| crystal | space group | system | method | remark | result |
|---|---|---|---|---|---|
| Sn₂OFBr | Cmme | - | DFT (PBEsol) | - | transverse elastic wave velocity in the polycrystal 1.723 km s⁻¹; Debye temperature (elastic) 212.6 K |
| Pt₂RhRu | P4/mmm | - | hybrid DFT (HSE06) | - | theoretical bandgap 0.00 eV |
| GaZn₂ | P3̄m1 | - | DFT (LDA) | - | cell volume per atom 14.6 Å³/atom |
| ordered Mg₀.₄Cd₀.₄Zn₀.₂Se | Imm2 | - | vdW-DF3-opt2 | - | theoretical direct gap Eg,dir 1.145 eV |
| GaAl3B2P6 | P3m1 | - | DFT (r2SCAN) | doubtful | κL,c(300 K) 15.33 W/(m K) |
| Al₄Pt₂Ru | R3̄m | - | PET-OMAD-S (machine-learned potential) | - | elastic stiffness constant C44 82.23 GPa; Hill-averaged Poisson ratio 0.271; aggregate compressional wave velocity VP 5.418 km s⁻¹; transverse elastic wave velocity in the polycrystal 3.039 km s⁻¹; Debye temperature (elastic) 408.7 K |
| CH₄ | C2/c | at a pressure of 8 GPa | rVV10 | - | cell volume per atom 5.7 Å³/atom |
| RuB | P6̄m2 | - | DFT (r2SCAN) | without LO-TO splitting | maximum zone-center phonon frequency (no LO-TO splitting) 545 cm^-1 |